First-principles data

trigonal Pd2Zn3 in P-3m1, No. 164 by DFT-PBEsol -> formation energy -0.34 eV per atom